Calculations on the reaction Hf(NMe2)4 → HfC8H24N4(H)* (in which the surface's O-H bond parts, with what it took from the surface in brackets; Hf(NMe2)4 = tetrakis(dimethylamido)hafnium) at a full inhibitor layer of chlorotrimethylsilane (bound by SiMe3Cl + H* → SiC3H9* + HCl; 2.5 per nm²) on amorphous HfO2 with 6.7 OH per nm² (1.19 nm² cell) with rev-vdW-DF2//r²SCAN+rVV10 (remark: not checked against measurements; a product has no bond to the surface, and might desorb; one patch of a glass that a learned potential made) yield a final-state energy with products adsorbed, relative to reactants at infinite separation of -0.51 eV. Calculations on a stack of Al2O3/SiO2 on Si(001) (interface 1, the upper (001) face of Si against SiO2) with HISS (remark: one small model of the interface; the same calculation in HSE06 missed its lab check) yield a valence band discontinuity, Ev(Si) − Ev(amorphous SiO2) of 4.33 eV and a conduction band offset, EC(a-SiO2) − EC(Si) of 2.81 eV. Calculations on the surface step AlH3(N(CH3)3)* → AlH2(N(CH3)3)* + H* on the Cu(111) surface with optB88-vdW//rev-vdW-DF2 (remark: the same calculation in rev-vdW-DF2 missed its lab check; it probably has a faster way to split) yield a forward barrier Ea,fwd, referenced to the adsorbed reactant of 0.11 eV and an Ea,app (from the gas-phase reactant) of -1.40 eV. With HSE06+rVV10 on r²SCAN+rVV10 geometries, we obtain for one nickel atom on free-standing monolayer 1H-MoS2 with a vacancy of one molybdenum and three of its sulfur neighbours (cut from the upper face) (where it lands from above, in a periodic sheet of 77 atoms) a HOMO level, with the atom-side vacuum level as zero of -6.09 eV and a LUMO level, with the atom-side vacuum level as zero of -5.23 eV. Calculations on atomic I adsorbed on α-cristobalite SiO2(101) with 4.9 single silanols per nm² (coverage 0.61 per nm²) with RPBE-D3//r²SCAN+rVV10 (remark: the same calculation in r2SCAN+rVV10 missed its lab check) yield an adsorption energy E_ads (negative = exothermic) of -0.29 eV and an adsorption energy using one-half the total energy of free I2 as the zero of 0.70 eV. With one-shot HSE06 on r²SCAN+rVV10 orbitals and geometries, we obtain for a substrate-free ZrO2 film 8 cation layers thick, cut parallel to the (111) plane of the monoclinic P21/c crystal (with 4 × (O replaced by 2 F) on each face per 49 Å² cell) (remark: not checked against measurements; the k-mesh can miss a band edge) a mean IE of the two faces of 10.54 eV, an E_vac − E_CBM averaged over both faces of 5.16 eV and a computed band gap (counting any surface states) of 5.39 eV. Calculations on off-center Nb_Co in CoSi2 (Fm-3m) with r2SCAN meta-GGA (remark: not checked against measurements) yield a defect formation energy relative to the lowest-energy Nb site at the Co-rich limit where a native defect becomes spontaneous of 1.81 eV, a defect formation energy relative to the lowest-energy Nb site at the Si-rich limit where a native defect becomes spontaneous of 0.87 eV and a ΔEf relative to the most stable Nb site (midpoint chemical potentials) of 1.34 eV. With HSE06 on r²SCAN geometries, we obtain for a Zn atom (bonded to 4 O; 3.22 Å from the defect) at interstitial H (charge -1; as a hydroxyl; nearest metals Ga at 2.5 Å, Ga at 2.7 Å, In at 2.8 Å, Ga at 3.2 Å and Zn at 3.2 Å) in amorphous InGaZnO4 (remark: such values missed their lab check; a learned potential made the glass; it may ionize in a larger cell; metals trap two of the electrons, and in HSE06 such forms are almost never as stable as charge +1; includes a lasting rearrangement of the glass) a C_Q(⁶⁷Zn) of 35.7 MHz. Calculations on an atom of antimony in place of silicon at the coincidence boundary between Si-terminated (111) CoSi2 and N-terminated (0001) TaN of the WC structure type (one solute atom per 0.86 nm², matched at 7:12 surface cells, rotated by 10.9°, TaN strained by -2.2% and -2.2%) with DFT (PBEsol) (remark: the same calculation in r2SCAN missed its lab check; an idealized interface, with no sites tried inside the TaN; a lower structure may exist; the clean interface may be only metastable; the conductor would break within itself first; the fracture surfaces are metastable) yield a Rice-Wang change in work of separation per solute atom, solute on the TaN fracture surface (negative if embrittling) of -0.27 eV. With rev-vdW-DF2, we obtain for the band of the antisymmetric stretch of H bonded to two Si (one mode per cell) at the reacting site after the step H* + H* → H2(g) (with both atoms from the first of two neighbouring top atoms that aren't dimerised (SiH-H and SiH-H); each site atom also has an outer H) on Si(001)(2×1)-H (2.4 nm² cell) (remark: not checked against measurements; the product may have lower forms) an IR band intensity per simulation cell (electric field along the surface normal) of 5.1 km/mol. Calculations on the point defect Nb_Ge in zincblende GeSi with r²SCAN with HSE06 band edges yield a highest stable charge state of 1 e and a lowest value of q among the stable charge states of -1 e. With RPBE on rescaled rev-vdW-DF2 geometries, we obtain for substitutional Ti at the Si site 4.2 Å below the Ru/Si-terminated CsCl-type RuSi(110) surface (remark: the same calculation in rev-vdW-DF2 missed its lab check on pure metals) a formation energy of substitutional Ti on the Si site (referenced to the elemental solids) of -0.86 eV. Calculations on m-phase Hf0.5Zr0.5O2 (P21/c) with a cerium content of 3.12% of all cations (stress-free, one quasi-random Zr16Hf15CeO64 cell) with r²SCAN+rVV10 yield an average transverse effective charge Z*T of Ce of 5.47 e, an average transverse effective charge Z*T of Hf of 5.20 e, an average transverse effective charge Z*T of Zr of 5.27 e and an average transverse effective charge Z*T of O of -2.62 e. With r2SCAN meta-GGA, we obtain for an O atom (bonded to 1 In, 1 Ga and 1 Zn; 3.01 Å from the defect) at an O vacancy (charge +2; the missing O was bonded to 2 In, 1 Ga and 1 Zn; nearest metals In at 2.1 Å, In at 2.3 Å, Ga at 2.4 Å, Zn at 2.9 Å and Ga at 3.3 Å) in amorphous InGaZnO_x (In/Ga/Zn molar ratio 3/1/2) (remark: such values missed their lab check; a learned potential made the glass; includes a lasting rearrangement of the glass) a C_Q(¹⁷O) of 5.13 MHz and a quadrupole asymmetry parameter η of 0.33. With r²SCAN+rVV10, we obtain for the reaction P-O + HF → P-F + H-O of one molecule with one P-O bond in borophosphosilicate glass with three B and two P to 14 Si (modelled as Si28B6P4O75) (at one 1.56 Å bond picked as typical, with the attacked P bonded to 4 O, and the leaving O to 1 P and 1 Si at an angle of 134° to the bond) (remark: this method missed its lab check on reaction energies; the glass is a bond-switching model) an E(product) − E(empty glass) − E(free molecule) of 0.34 eV. With r²SCAN+rVV10, we obtain for pseudomorphic Mo on Ta(110) (remark: this method missed its lab check on wetting) an energy per atom to add ML 1, referenced to strain-free bulk metal (negative if wetting) of 0.08 eV, a layer-resolved formation energy per atom, ML 2, relative to unstrained bulk metal of 0.08 eV, a layer-resolved formation energy per atom, ML 3, relative to unstrained bulk metal of 0.08 eV, an excess surface energy of the monolayer-covered substrate over the bare substrate, bulk-metal reference of 0.17 J/m2, a −E_ads per atom for the first monolayer, relative to free atoms (positive = bound) of 5.90 eV and a first-monolayer subsurface energy relative to the surface overlayer, per atom (negative if burial is favoured) of -0.20 eV. With r²SCAN+rVV10//rev-vdW-DF2, we obtain for loss of the CF3C(O)CC(CF3)O ligand from Ru(CF3C(O)CC(CF3)O)* to the Ru(0001) surface, leaving Ru* (remark: this method puts whole depositions too far uphill) a ΔEr (each adsorbed species calculated separately) of 0.18 eV. With rev-vdW-DF2, we obtain for the decomposition of surface-bound CH3CH2CH2 to surface-bound CH3CHCH2 and hydrogen adatom on Mo(321) (remark: this method missed its lab check) a forward barrier Ea,fwd, referenced to the adsorbed reactant of 0.16 eV. Calculations on the gas-phase reaction InH3(NMe3) → InH3 + NMe3 with r²SCAN-D4//PBE0-D3(BJ) (remark: this method missed its lab check) yield a bond dissociation enthalpy (BDE) at 298 K of 91.5 kJ/mol. With r²SCAN-D4//ωB97X-D3(BJ), we obtain for the gas-phase dissociative electron attachment e⁻ + HtBu-amd → CH3C(NH)NC(CH3)3 + tBu⁻ (parent molecule: N,N'-di-tert-butylacetamidine) (remark: not checked against measurements) a 0 K thermochemical limit for the reaction of 3.10 eV. Calculations on Zr6PtSb2 (P-62m) (r2SCAN structure) with LAK + Boltzmann transport with a constant mean free path (remark: not checked against measurements) yield a transverse orbital magnetoresistance Δρ/ρ at Bλ = 100 T nm (averaged over three axes) of 1.1 %, a transverse orbital magnetoresistance Δρ/ρ at Bλ = 1000 T nm (averaged over three axes) of 44 %, a longitudinal orbital magnetoresistance Δρ/ρ at Bℓ = 100 T nm, averaged over three axes of 0.59 % and a longitudinal orbital magnetoresistance Δρ/ρ at Bℓ = 1000 T nm, averaged over three axes of 23 %. Calculations on the reaction Ti(N(CH3)2)4* → Ti(N(CH3)2)3* + N(CH3)2* on Si-terminated TiSi(210) (axes b < c < a) with rev-vdW-DF2 (remark: this method puts whole depositions too far uphill) yield a ΔEr (each adsorbed species calculated separately) of -0.96 eV. With DFT (PBEsol), we obtain for polar orthorhombic (Pca21) HfO2 with In on 6.25% of the cation sites and Nb on 6.25% of the cation sites (stress-free, one quasi-random Hf28In2Nb2O64 cell, single domain, axis 1 the long one and 3 along the polarization as counted from fluorite) (remark: not checked against measurements) a piezoelectric modulus e33 of -1.38 C/m2, a piezoelectric modulus e31 of -1.86 C/m2, a piezoelectric modulus e32 of -1.44 C/m2, a piezoelectric modulus e15 of -0.26 C/m2 and a piezoelectric modulus e24 of 0.70 C/m2. With r²SCAN+rVV10//rev-vdW-DF2, we obtain for the CCN* → CN* + C* step on silicon-terminated C54-TiSi2(111) (remark: the same calculation in rev-vdW-DF2 missed its lab check; the surface itself rearranges) a forward barrier Ea,fwd, referenced to the adsorbed reactant of 1.00 eV. With scalar-relativistic ωB97M-V, we obtain for a single gas-phase pair of neutral Ga atoms (lowest electronic state found, relative to the separate atoms) (remark: not checked against measurements) a two-body interaction energy at 2 Å separation of -0.030 eV and a two-body interaction energy at 2.2 Å separation of -0.829 eV. With harmonic transition-state theory on r²SCAN+rVV10//rev-vdW-DF2, we obtain for the reaction Cu(P(CH3)3)(Cp)* → Cu(Cp)* + P(CH3)3* on Al-terminated θ-CuAl2(001) (remark: the same calculation in rev-vdW-DF2 missed its lab check on barriers) a log₁₀ of the forward rate constant kf (s⁻¹) at 200 °C of 8.4, a log₁₀ of the forward rate constant kf (s⁻¹) at 300 °C of 9.1, a log₁₀ of the forward rate constant kf (s⁻¹) at 400 °C of 9.7, a log10 of the reverse reaction rate per site in s⁻¹ at unit coverages and 300 °C of 3.5 and a log10 γ at 300 °C, γ = reaction probability per gas-surface collision of 0.0. Calculations on boron on a germanium site at a coherent twin boundary (CTB) on (111) in Ge (Fd-3m) (charge 0, with its carrier, as in a heavily doped crystal) with HSE06 on r²SCAN geometries (VASP) (remark: not checked against measurements; the cell has little or no gap) yield a ΔE_seg (site adjacent to the fault plane, nearest position, negative = segregation favored) of 0.052 eV and a minimum segregation energy among sites near the fault, negative if attractive of -0.002 eV. With r²SCAN ΔSCF on r²SCAN+rVV10 geometries, we obtain for an F atom (in a molecule with no bond to the surface; bonded to Cl; F-Cl 1.66 Å) of intact adsorbed ClF3 on O-covered Ir(111) (0.25 ML, fcc sites, 2×2) (coverage 0.98 per nm²) (remark: not checked against measurements; partly dissociated, with a bond stretched by over 18%; at best metastable, as a reacted form is lower; a charge-transfer final state, so the main line may lie higher) a F 1s XPS chemical shift from F in the 1.71 Å F–Cl bond of gas-phase ClF3 (work function of the adsorbate-free surface added) of -2.78 eV and a final-state (screening) part of the F 1s shift (relative to F bonded to Cl in gaseous ClF3, 1.71 Å from its heavy neighbour, after adding the adsorbate-free surface's work function) of -4.02 eV. Calculations on the point defect Al_In in bixbyite In2O3 (Ia-3) (on the In site with 6 O neighbours at a mean 2.19 Å, net spin 1 μB at charge +1 and 0 μB at charge 0, in a metastable form at charge 0) with r2SCAN meta-GGA (remark: this method missed its lab check) yield a (+1/0) donor level above the valence band of 0.02 eV and a (+1/0) donor level below the conduction band of 1.65 eV. Calculations on tetrakis(dimethylamido)molybdenum adsorbed on a full inhibitor layer of bis(dimethylamino)dimethylsilane (bound by SiMe2(NMe2)2 + H* → SiC4H12N* + C2H7N; 1.8 per nm²), less one molecule per cell, on a-Al2O3 slab with 7.2 surface OH per nm² (1.11 nm² cell) with r²SCAN+rVV10 (remark: not checked against measurements; includes a rearrangement of the surface; its electronic state is in doubt; one patch of a glass that a learned potential made; the slab has a lower form) yield a molecular ΔE_ads (negative for binding) of -1.49 eV. With PBEsol on r²SCAN+rVV10 geometries, we obtain for Si substituting for Ga at the 180° domain wall on (21-30) in wurtzite GaN (an IDB* with a kink every 2½ cells, whose step moves those kinks, charge +1, one defect per 87 Å² of wall) (remark: not checked against measurements) a pristine-wall migration barrier for the same area of wall of 1.095 eV. With scalar-relativistic r²SCAN, we obtain for an isolated Ni⁰–Sb⁰ atom pair (lowest electronic state found, relative to the separate atoms) (remark: not checked against measurements) a two-body interaction energy at 1.3 Å separation of 37.64 eV, a two-body interaction energy at 1.4 Å separation of 23.26 eV, a two-body interaction energy at 1.5 Å separation of 14.04 eV, a two-body interaction energy at 1.6 Å separation of 7.846 eV, a two-body interaction energy at 1.8 Å separation of 1.364 eV and a two-body interaction energy at 2 Å separation of -1.072 eV.